Computed values

* low-cristobalite SiO2(101) carrying 4.9 single (Q³) SiOH groups per 100 Å², reaction O-AlBr2* + H2O → O-AlBr(OH)* + HBr (co-reactant's ligand exchange; following O-H* + AlBr3 → O-AlBr2* + HBr; the grafted Al is bonded to one O and one OH of the surface), cell area 1.63 nm²: RPBE//r2SCAN+rVV10 (remark: r2SCAN+rVV10 missed its lab check on barriers; a higher saddle may lie on the way; a lower path may exist; the saddle covers only part of the step) activation barrier (from the adsorbed state) 1.36 eV, transition-state energy (relative to the separated reactants) 0.56 eV, overall barrier (largest rise from any state to a later one, desorption included) 1.36 eV